Q: What does DFT (r2SCAN) give for a small electron polaron in Sr2Sn in Pnma, orthorhombic (remark: no self-trapped carrier was found)?
A: The trapping energy is 0.00 eV.

Task: estimate the r2SCAN with HSE06 band edges result for interstitial H in BeSnAsP in I212121 (in the growth that favours it most).
Answer: charge-state +1 formation energy (EF at the VB maximum) 1.10 eV, charge-state 0 formation energy (EF at the VB maximum) 2.27 eV and charge-state -1 formation energy (EF at the VB maximum) 2.92 eV

Task: estimate the r2SCAN+rVV10 with HSE06 band edges result for V(As) in Ba2GeAs2 in P21/c, monoclinic (site 4e at 0.24 0.1 0.67, in the growth that favours it most).
Answer: charge-state +1 formation energy (EF at the VB maximum) 0.33 eV and charge-state -1 formation energy (EF at the VB maximum) 1.44 eV

Q: What does DFT (r2SCAN) give for a (010) slab of nickel monosilicide in Pmmn, orthorhombic (NiSi termination above NiSi)?
A: The mean tensile surface stress (τ11 + τ22)/2 is 1.2 N/m.

Q: What does r2SCAN with HSE06 band edges give for V(Sr) in rock-salt strontium monoxide in Fm-3m, cubic?
A: The full width at half maximum of the emission band at 300 K for electron capture at charge -1 is 0.54 eV.

Task: estimate the DFT (r2SCAN) result for a (001) slab of CuNbO3 in P21/c, monoclinic (a half-occupied layer of Cu2O2 termination above 2 O, Nb, Nb, 2 O and Cu2O2, from the bulk band edges).
Answer: EA 4.55 eV

Task: estimate the r2SCAN+U result for a (11-1) slab of SrVO3 in P21/m, monoclinic (O termination above 2 O).
Answer: mean tensile surface stress (τ11 + τ22)/2 0.2 N/m

Q: What does DFT (r2SCAN) give for a (110) slab of EuHg in Pm-3m, cubic (EuHg termination above EuHg)?
A: The workfunction is 2.96 eV.

Task: estimate the r2SCAN with HSE06 band edges result for N(S) in CuHg2BS4 in I-4, tetragonal (in the growth that favours it most).
Answer: charge-state +3 formation energy (EF at the VB maximum) 4.50 eV, charge-state +1 formation energy (EF at the VB maximum) 3.69 eV and charge-state -1 formation energy (EF at the VB maximum) 4.38 eV

Task: estimate the hybrid DFT (HSE06) result for the (010) surface of AgPS in Pnma (ending in AgPS over AgPS, from the bulk band edges).
Answer: EA 4.57 eV

Task: estimate the hybrid DFT (HSE06) result for CrS2 in R3m.
Answer: calculated Eg (monolayer) 1.18 eV

Task: estimate the r2SCAN with HSE06 band edges result for V(Na) in Na4Pt3TiO8 in C2/m, monoclinic (site 4f at 0.25 0.25 0.5) (remark: further charges may be stable).
Answer: number of unpaired electrons (q = 0) 1 and number of unpaired electrons (q = -1) 0.00

Task: estimate the r2SCAN+rVV10 result for YNpCl6 in C2, monoclinic.
Answer: net magnetisation M of the isolated layer 4 μB per formula unit, layer thickness between outermost atomic planes 3.02 Å, d_interlayer (bulk) 5.82 Å and distance of closest approach between atoms of different layers 3.65 Å

Task: estimate the r2SCAN with HSE06 band edges result for vanadium at the tin position in TiSn3O8 in Immm, orthorhombic (site 2b at 0 0.5 0.5).
Answer: trap level Et − Ev (+1/0) 1.76 eV, trap depth Ec − Et (+1/0) 2.00 eV, trap level Et − Ev (0/-1) 2.80 eV and trap depth Ec − Et (0/-1) 0.96 eV

Q: What does hybrid DFT (HSE06) give for a nearest-neighbor C(S)–V(S) pair in 2H-tungsten(IV) sulfide in P63/mmc, hexagonal?
A: The trap level Et − Ev (0/-1) is 1.04 eV and the trap depth Ec − Et (0/-1) is 0.46 eV.

Task: estimate the DFT (r2SCAN) result for a (10-1) slab of silver diphosphide in P21/c, monoclinic (P termination above P and Ag, from the bulk band edges).
Answer: EA 4.44 eV